Computed values

When trigonal SrCa₂Se₃ in No. 164 is calculated with GAM, the incompressibility is 41 GPa.
When rhombohedral YWN₃ in No. 161 (uniaxially strained by -3% along [112̄0]) is calculated with DD-PBE0+SOC, the theoretical direct gap E_g,dir is 1.976 eV.
We ran HSE06 on tetragonal Mg₂Y₂Ag₃Au in No. 107 and found that its ΔH_f is -0.4 eV atom⁻¹.
When tetragonal SrMg₂PAs in No. 107 is calculated with r2SCAN, the D_calc is 3.422 g/cm^3, the mean NN distance is 2.762 Å, the unit-cell edge length a is 4.200 Å, the c lattice constant is 13.32 Å and the average of the 4 shortest interatomic distances from the Mg site is 2.609 Å.
We ran r2SCAN+rVV10 on rhombohedral GaSb₃Se₄Te₂ in No. 160 (biaxial ε_∥ = -0.8%, (0001) plane) and found that its theoretical E_g is 0.0 eV.
When delafossite ScCuO2 in R-3m (-3.6% uniaxial strain along [0001], other dimensions held) is calculated with r2SCAN, the mean NN distance is 1.861 Å, the shortest Sc nearest-neighbour distance is 2.096 Å and the maximum first-shell bond length around scandium is 2.096 Å.
We ran r2SCAN on hexagonal tantalum diboride in No. 194 and found that its average DOS within approximately ±0.4 eV of the Fermi level is 0.099 states/eV per atom.
We ran LDA on Ag2CuGeS4 in I-4 and found that its atomic volume is 20 Å3/atom.
We ran PET-MAD-S 1.6 (machine-learned potential) on In5P2As3 in R3m and found that its ΔH_f is -0.4 eV atom⁻¹.
We ran PBEsol on MgZn3S4 in P-4m2 (remark: without LO-TO splitting) and found that its highest Γ-point phonon frequency is 399 cm⁻¹.
When Fe2Co in I4/mmm (at 12 GPa) is calculated with MEAM (force field), the atomic volume is 11 Å3/atom.
When monoclinic Pb₃Sn₃Se₂Te₄ in No. 12 (biaxial ε_∥ = -3%, (010) plane) is calculated with r2SCAN, the maximum first-shell bond length around selenium is 3.159 Å and the (010) out-of-plane strain is 1.974 %.
We ran PET-MAD-S 1.6 (machine-learned potential) on Ca2ZnF6 in P-3m1 and found that its lowest ω_opt(Γ) (< 0 if imaginary) is -184.1 cm⁻¹.
We ran PBEsol on monoclinic Ca₂O₂Br₃ in No. 12 and found that its theoretical E_g is 0.0 eV.
When orthorhombic La₂CuAu in No. 38 (lattice fixed to that of La₂PtAu) is calculated with r2SCAN, the theoretical E_g is 0.0 eV.
We ran LDA on orthorhombic Nb₂TiC₃ in No. 71 (remark: doubtful: it includes the strain energy of another functional's geometry) and found that its ΔH_f is -0.8 eV atom⁻¹.